Calculated properties

Y2Ni2Al (Immm) was studied in r2SCAN, where its atomic volume equals 19 Å3/atom. Within r²SCAN+rVV10, K2NaAlP2 (Ibam) is found to have a formation energy per atom of -0.7 eV per atom.